DFT results

α-quartz silicon dioxide (P3_221, no. 154), N interstitial, charge 0, spin 1/2, about C1 symmetry, nucleus: Si with 3 O at 1.60 to 1.61 Å and 1 N at 1.74 Å, 2.41 Å from the atom with the most spin
functional: DD-PBE0 on HSE06 geometries
spin density integrated over the atom's Voronoi cell: 0.009 electrons

4H-carborundum, N–vacancy defect pair (N_C–V_Si), 4H polytype, charge 0, spin 3/2, on the hexagonal site of C and the quasi-cubic site of Si, about Cs symmetry, nucleus: C with 4 Si at 1.87 to 1.90 Å, 2.9 Å from the atom with the most spin, mean of 2 alike
functional: r2SCAN on HSE06 geometries
remark: a state with opposed spins is lower; not HSE06's ground state
spin density integrated over the atom's Voronoi cell: 0.052 electrons